formula, symmetry, theory, remark, result
Cu1 Ga2 Mn1 Pd4, P4/mmm, r²SCAN, -, net magnetic moment 0.00 μB/atom
K4 N8 Pa3 U1, R-3m, r²SCAN, -, "sizes of spin moments (with spin-orbit coupling, U) 0.84 μB"
Co1 Ni1 O4 Rh1, P4122, r2SCAN+U, -, mean Bader charge (Ni) 1.35 e; mean Bader charge (Co) 1.42 e; mean Bader charge (Rh) 1.55 e; mean Bader charge (O) -1.08 e
In3 Sn2 Sr3, Cmcm, r²SCAN, -, resistivity times mean free path along worst axis 97.1 ×10⁻¹⁶ Ω m²
Co1 F4 Sr1, P21, r2SCAN+U, -, hole mass (along a) 38 m_e
Al2 B1 Fe6, P-62m, r²SCAN, -, site moments (Al) -0.11 μB; site moments (B) -0.21 μB
Fr2CrBr4, I4/mmm, r2SCAN+U+rVV10, -, magnetisation 0.18 T; spin polarisation at Fermi level 100 %
Al1 Cr4 Pd1 S8, I-4m2, r²SCAN, -, bulk over shear modulus 2.33; longitudinal sound speed 6.17 km/s; transverse sound speed 3.23 km/s; mean sound speed 3.61 km/s; Debye temperature 412 K; minimum lattice thermal conductivity 1.0 W/(m K)
Ag1 In2 La1, I4/mmm, r²SCAN, -, nearest neighbours (Ag–In) 3.03 Å; nearest neighbours (La–Ag) 3.16 Å; nearest neighbours (La–In) 3.34 Å
Cu2 Pd5 Te1, I4/mmm, r²SCAN, -, mean Bader basin volume (Pd) 15.7 Å³; mean Bader basin volume (Cu) 11.5 Å³; mean Bader basin volume (Te) 18.2 Å³
Ag6 Al5 Ga1, C2/m, r²SCAN, -, formation energy 0.00 eV/atom
Ba1 Cd2 P1 Sb1, P3m1, r2SCAN+rVV10, -, mean Bader basin volume (Ba) 27.8 Å³; mean Bader basin volume (Cd) 23.1 Å³; mean Bader basin volume (Sb) 38.5 Å³; mean Bader basin volume (P) 31.1 Å³
Bi1 Ge1 Pd1, C2/m, r²SCAN, -, mean Bader basin volume (Pd) 20.5 Å³; mean Bader basin volume (Ge) 18.7 Å³; mean Bader basin volume (Bi) 28.0 Å³
Ac5Mo2O12, C2/m, HSE, -, sizes of the largest moments within atomic spheres (Mo) 0.81 μB
MnVI4, P2/m, r2SCAN+U+rVV10, -, electron mass (along b) 0.61 m_e; electron mass (at 7° from [101]) 29 m_e
As1 Li1 O1 Th1, P4/nmm, r2SCAN + spin-orbit coupling, -, valence spin splitting 0.00 meV; valence spin splitting coefficient α 0.00 eV Å; conduction spin splitting 0.00 meV; conduction spin splitting coefficient α 0.00 eV Å
CaBr2·4H2O, P-1, r2SCAN+rVV10, -, volume 11.3 Å³/atom
Br6 Mg1 Mn1 Tl2, P21/c, r2SCAN+U+rVV10, -, energy above hull 35 meV/atom; density 5.61 g/cm³; formation energy with spin-orbit coupling -1.217 eV/atom
Cd1 Cl1 O2 Sb1, P21/m, r²SCAN, -, hole mass (at 2° from [10−1]) 1.2 m_e; hole mass (along b) 1.3 m_e; hole mass (at 10° from [101]) 2.8 m_e
La1 Sn1 Zr2, Cmcm, r²SCAN, -, volume 28.0 Å³/atom
Ac3 Ag1 Co2 O9, Cc, r2SCAN+U, -, mean electron effective mass 2.90 m_e
Ac2 Hg3 O6, C2/m, r²SCAN, -, field gradient Vzz (Ac) 11.6 ×10²¹ V/m²; field gradient's asymmetry (Ac) 0.55
C9H16B10O, P-1, HSE, -, theoretical least direct gap 4.77 eV; theoretical band gap with spin-orbit coupling 4.76 eV
C1 P1 S2 Y4, P2/m, r²SCAN, -, bulk modulus 100 GPa
NaBe2In3F8, P-3m1, r²SCAN, -, hole mass (in the ab plane) 2.4 m_e; hole mass (along c) 12 m_e
Ag1 Al1 Cu1 Zr1, F-43m, r²SCAN, "metallic, and in good metals electrons carry most of the heat", bulk over shear modulus 3.68; longitudinal sound speed 4.97 km/s; transverse sound speed 2.22 km/s; mean sound speed 2.50 km/s; Debye temperature 293 K; minimum lattice thermal conductivity 0.81 W/(m K)
Ca12 Sn1 Zn6, Im-3, r²SCAN, -, interband ε2 (3 eV) 5.1; interband ε2 (5 eV) 3.2
C2 F1 K1 O6 Pb2, P63/mmc, r2SCAN+rVV10, -, mean Bader charge (K) 0.88 e; mean Bader charge (Pb) 1.51 e; mean Bader charge (C) 2.33 e; mean Bader charge (O) -1.30 e; mean Bader charge (F) -0.79 e
Sr5Ag2F12, C2/m, r²SCAN, -, mean electron effective mass 0.72 m_e
Sc1 Te2 Y1, P-3m1, r2SCAN+rVV10, -, colour CIELAB (L*) 56; colour CIELAB (a*) 14; colour CIELAB (b*) 3; colour CIELAB (C*) 14
Ge1 Rh1 Sc2, P21/m, r²SCAN, -, elastic constant (C11) 196 GPa; elastic constant (C12) 80.6 GPa; elastic constant (C13) 76.2 GPa; elastic constant (C22) 207 GPa; elastic constant (C23) 91.7 GPa; elastic constant (C33) 99.1 GPa
Mn3 Ni1 O24 P6 Sn2, P1, r2SCAN+U, -, "sizes of spin moments (with spin-orbit coupling, Ni) 1.71 μB"